DFT results

bixbyite In2O3 (space group Ia-3), Mo on In's site next to N on O's site, charge +1, spin 1/2, on the In site with 6 O at a mean 2.19 Å, about C1 symmetry, nucleus: In with 6 O at 2.12 to 2.27 Å, 3.37 Å from the atom with the most spin by DD-PBE0 on HSE06 geometries -> indium-115 quadrupole coupling constant eQV_zz/h 110 MHz, integrated spin magnetization in the atom's Voronoi volume 0.009 electrons